ScAuOSe in P21, neutral Se-on-Au antisite defect (2-fold site), 32-atom supercell, elemental reference states by r2SCAN meta-GGA (remark: doubtful: it includes the strain energy of another functional's geometry) → formation energy 0.71 eV
EuAu2Ge2 (europium gold germanide) in I4/mmm by HISS → calculated band gap 0.00 eV
YBiO3 in C2/c, Sn substituting for Bi, 1 in 8 by DFT-LDA (remark: doubtful: it includes the strain energy of another functional's geometry) → substitution energy 0.18 eV
ordered In0.5Ga0.5Te, nanosheet by r2SCAN meta-GGA (remark: doubtful) → ionization energy 5.63 eV
CrFeSi (chromium iron silicide) in F-43m, (110) facet, thickness t = 5.6 Å by r2SCAN meta-GGA (remark: doubtful) → work function 4.60 eV
cooperite (platinous sulfide), substitutional Mo impurity at the Pt site, 25% Mo doping by DFT-LDA (remark: doubtful: the cells may differ in a second way, such as a distortion that only some of them made, so their differences needn't come from the stated change) → calculated gap between filled and empty levels 0.000 eV
LaRh6Si4 in P-6m2, As substituting for Si (8-fold site), 1 in 12 by TM (remark: doubtful: it includes the strain energy of another functional's geometry) → substitution energy 0.56 eV
TaRhP (tantalum rhodium phosphide) in Pnma, (001) facet, thickness t = 10.7 Å by HISS → calculated band gap 0.00 eV; vs measured: bulk TaRhP (C37 (Co2Si type), Pnma): band gap = 0 eV (a metal, no gap)
SrNi4Ga2 intermetallic in I4/mcm, (101) facet, thickness t = 7.9 Å by GGA-PBEsol → density of states within about 0.2 eV of the Fermi level 0.787 states/eV per atom
Hf3Sb (hafnium antimonide) in P1, substitutional Bi impurity at the Sb site, 1/8 substitution by PET-OMat-S (machine-learned potential) → substitution energy 1.18 eV
Cs2SnCl2I2 (100) surface in I4/mmm, thickness t = 13.8 Å by HSE06 hybrid DFT → surface energy 0.12 J/m2
Ba2MgAu4Ge3 (barium magnesium gold germanide) in P-4m2, neutral Au-on-Ge antisite defect (4-fold site), cell size N_atoms = 30 by r2SCAN meta-GGA → mean outward shift of the defect site's first shell of neighbours 0.190 Å, largest shift of a host atom 0.191 Å